crystal	symmetry	case	functional	remark	result	measured
PtCo4Ir	P-3m1, #164	(10-10) surface, 6.8 Å film	hybrid DFT (HSE06)	-	vacuum work function 4.7 eV	-
ScFe2SnO6	R3	neutral Fe-on-Sc antisite, 40-atom cell	hybrid DFT (HSE06)	-	average DOS within approximately ±0.4 eV of the Fermi level 0.121 states/eV per atom; spin polarization near the Fermi level 62.02 %; M_tot per cell 3 μ_B; maximum spin magnetic moment on a single atom 4.123 μ_B	-
CoFe5Mn2	P-6m2, #187	(11-20) surface, 6.1 Å film	MACE-MPA-0 (machine-learned potential)	doubtful	γ_surf 2.6 J/m²	-
NaCl-type NpP	-	hafnium atom occupying a neptunium lattice site (Hf_Np), 1 in 16	DFT (LDA)	-	substitution energy E_sub -2.0 eV	-
PdRhYCa	F-43m, #216	-	OFR2	-	average DOS within approximately ±0.4 eV of the Fermi level 0.451 states/eV per atom	-
Ti4TaRu3Cu2	Cm	neutral Ti-on-Ru antisite (next to 3 Ta and 5 Ti), 30-atom cell, from the pure elements	DFT (r2SCAN)	-	formation energy E_f 1.8 eV	-
ZnCaTeO5	C2/c, #15	(1 1 0) surface, 10.1 Å film	HISS+SOC	-	calculated bandgap 4.9 eV	-
Al2Ag4Mg	R-3m, #166	(0001) surface, 6.9 Å film	hybrid DFT (HSE06)	-	calculated bandgap 0.0 eV	-
PtCo2Ir2Al5	Cm	-	DFT (r2SCAN)	-	average volume per atom 13 Å³ per atom	-
VNb2Ti	F-43m, #216	-	SevenNet-0 (machine-learned potential)	-	Voigt–Reuss–Hill shear modulus 14.57 GPa; Hill-averaged Young's modulus 42.31 GPa; C11 187.1 GPa; C12 126.5 GPa; C44 8.49 GPa; Poisson's ratio (Hill) 0.452	-
SnZnCu2Se4	Fmm2, #42	-	hybrid DFT (HSE06)	-	calculated bandgap 0.7 eV	SnZnCu2Se4 (tetragonal, I-4): band gap = 1.0 eV
ordered Zr0.5Ti1.5N	Amm2, #38	(0 1 0) surface, 3.5 Å film	DFT (LDA)	-	average DOS within approximately ±0.2 eV of the Fermi level 0.774 states/eV per atom	-